Computed values

[vdW-DF3-opt1] Cd2NH [R-3m]: heat of formation = 0.54 eV/atom